First-principles data

Co<sub>3</sub>V (#194), -2% biaxial strain parallel to (10-10) by r2SCAN meta-GGA → D(E) averaged from about 0.4 eV below to about 0.4 eV above E<sub>F</sub> 0.789 states/eV per atom, ΔE vs. the undeformed cell 15.74 meV/atom, average of the two in-plane principal stresses (tension taken as positive) -12.46 GPa